silicon phosphide, As(Si) defect in a sheet, substituted fraction x = 1/32 / hybrid DFT (HSE06) / calculated widest gap near the Fermi level: 1.807 eV / calculated gap between filled and empty levels: 0.000 eV